r2SCAN+U+rVV10 predicts that a (10-10)-oriented surface of Cs3Cr2Cl9 in P6_3/mmc (top layer half a plane of Cs, then Cl) has a surface energy per unit area of 0.19 J/m².
r²SCAN gives a (011)-oriented surface of AgAuF5 in P-1 (top layer F, then F and AgAuF) a surface energy per unit area of 0.21 J/m².
r²SCAN predicts that a (100)-oriented surface of BaSr2GaO4F in I4/mcm (top layer Sr, then 2 O) has a surface energy per unit area of 1.09 J/m².
r²SCAN predicts that the (230) surface of Li3TaO4 in Pmn21 (ending in LiO (out of Li3TaO4) over Li2TaO3 (out of Li3TaO4) and Li3TaO4) has a surface energy per unit area of 0.57 J/m².
r²SCAN predicts that a (100)-oriented surface of BaTi2O5 in Pnma (top layer Ba, then O and O) has a surface energy per unit area of 0.80 J/m².
r²SCAN predicts that a (10-10)-oriented surface of SmPdP in P6_3/mmc (top layer PdP, then 2 Sm) has a surface energy per unit area of 1.55 J/m².
r²SCAN predicts that a (10-12)-oriented surface of AgSbTeO6 in P-31c (top layer 2 O, then 2 O and SbTe) has a surface energy per unit area of 0.86 J/m².
r²SCAN predicts that a (100)-oriented surface of NiAsSe in P2_13 (top layer AsSe, then 2 Ni) has a surface energy per unit area of 0.53 J/m².